DFT results

* hexagonal P₂TiW in P6̄m2: r2SCAN density 8.24 g/cm³, cohesive energy 5.72 eV/atom, states at Fermi level 0.146 per eV per atom
* rhombohedral AgI₃V in R3̄: r2SCAN density 5.35 g/cm³, energy above competing phases 26 meV/atom, cohesive energy 2.88 eV/atom
* NaSbF6 in Fm-3m: r2SCAN density 2.99 g/cm³, energy above competing phases 7 meV/atom, cohesive energy 3.84 eV/atom
* tetragonal FeNi₈ in I4/mmm: r2SCAN density 9.13 g/cm³, energy above competing phases -3 meV/atom, cohesive energy 4.71 eV/atom, states at Fermi level 0.64 per eV per atom
* orthorhombic LiP₃Si₃ in Pbam: r2SCAN density 2.07 g/cm³, energy above competing phases 25 meV/atom, cohesive energy 3.98 eV/atom
* orthorhombic CrF₅Rb₂ in Pnma: r2SCAN+rVV10 density 4.21 g/cm³, energy above competing phases -34 meV/atom, cohesive energy 4.43 eV/atom
* cubic C₃K₄N₆Sr in Im3̄m: r2SCAN+rVV10 density 2.61 g/cm³, energy above competing phases 1 meV/atom, cohesive energy 4.85 eV/atom
* monoclinic Al₂Ba₂CaF₁₄Mg in C2/c: r2SCAN density 4.26 g/cm³, energy above competing phases -9 meV/atom, cohesive energy 5.44 eV/atom; vs measured: density 4.18 g/cm³ (usovite, measured specific gravity)
* L10 TiHg in P4/mmm: LDA density 11.95 g/cm³, energy above competing phases -15 meV/atom, states at Fermi level 1.22 per eV per atom
* CsCl-type FeTi: r2SCAN density 6.79 g/cm³, energy above competing phases -49 meV/atom, cohesive energy 4.90 eV/atom, states at Fermi level 0.19 per eV per atom; vs measured: density 6.5 g/cm³ (298 K, as-cast)
* CrB-type YSi in Cmcm: r2SCAN density 4.47 g/cm³, energy above competing phases -77 meV/atom, cohesive energy 5.30 eV/atom, states at Fermi level 0.47 per eV per atom; vs measured: density 4.515 g/cm³ (X-ray)
* trigonal Mg₃STe₂ in P3m1: r2SCAN+rVV10 density 3.39 g/cm³, energy above competing phases 81 meV/atom, cohesive energy 3.42 eV/atom